Computed values

When Ag2ScGaSe4 [I-4] is calculated with DFT-r2SCAN, the E_f is -0.84 eV per atom.
When Ca2SnS3 [Immm] is calculated with DFT-HSE06 (remark: doubtful: it includes the strain energy of another functional's geometry), the E_f is -1.65 eV per atom.